Computed values

PBEsol predicts that the (001) surface plane of strontium lanthanum tin oxide SrLa2SnO6 [P2_1/c, monoclinic] (9.0 Å film) has an ionization energy of 5.1 eV. HSE06 gives the (100) surface plane of silver mercury aluminum sulfide AgHg2AlS4 [I-42m, tetragonal] (11.5 Å film) an ionization energy of 7.0 eV. HSE06 gives the (11-20) surface plane of ordered Cd0.8Hg0.2S0.2Te0.8 [R3m, rhombohedral] (6.8 Å film) an ionization energy of 5.7 eV. r2SCAN predicts that the (100) surface plane of francium tin iodide Fr2SnI4 [I4/mmm, tetragonal] (15.3 Å film) has an ionization energy of 4.8 eV. r2SCAN gives the (100) surface plane of GaAl2PAs2 [Immm, orthorhombic] (3.6 Å film) an ionization energy of 5.1 eV. r2SCAN predicts that the (010) surface plane of magnesium yttrium hafnium oxide MgY2HfO6 [P2_1/c, monoclinic] (11.3 Å film) has an ionization energy of 6.1 eV. HISS predicts that the (100) surface plane of beryllium mercury telluride BeHg2Te3 [Cmc2_1, orthorhombic] (6.5 Å film) has an ionization energy of 5.8 eV. PBEsol predicts that the (110) surface of RbBaHgBi [F-43m] (5.9 Å film) has an ionization energy of 2.9 eV. r²SCAN+SOC gives the (001) surface plane of AgNO3 [P2_12_12, orthorhombic] (5.1 Å film) an ionization energy of 7.1 eV. HSEsol+SOC predicts that the (010) surface of Ag2SiTe3 [Imm2] (19.4 Å film) has an ionization energy of 4.9 eV. r2SCAN predicts that the (010) surface plane of strontium sulfide SrS3 [Aea2, orthorhombic] (8.1 Å film) has an ionization energy of 5.2 eV. MS2 gives the (11-20) surface plane of cesium bromide CsBr [P6_3/mmc, hexagonal] (12.4 Å film) an ionization energy of 5.2 eV. Experiment gives CsBr (Pm-3m) an ionisation energy of 7.29 eV (photoelectric threshold).